{"compound": "uncharged aqueous species [Hf(C8H4O4)(OH)2(H2O)3]", "system": "distorted pentagonal bipyramidal, singlet, ligand bound by 2 carboxyl O; ligand, in any protonation state: phthalate", "method": "ωB97M-V/SMD//B3LYP-D4 with no outer waters", "IAO partial charge of Hf [e]": 1.72, "intrinsic atomic orbital charge on the phthalate ligand [e]": -1.26, "average H2O ligand charge (IAO) [e]": 0.17, "⟨q_IAO⟩ of the OH ligands [e]": -0.48, "IAO partial charge of the most positively charged hydrogen atom [e]": 0.437}